Calculated properties

According to ωB97M-V/SMD//B3LYP-D4, the second transition state of Al-N bond rupture in the wet etching of AlN by aqueous HF2⁻ (cluster model Al(NH2)2(NH3)-NHAl(NH2)2(NH3)) (3 further explicit waters, etchant at 1 mol/L, a path on which the metal first binds the new group; at this point: Al-N breaks) has a bond order (Wiberg) of the Al–N linkage to the departing fragment of 0.12, a central Al atomic charge (IAO) of 1.40 e and an IAO partial charge of the leaving nitrogen atom of -1.05 e.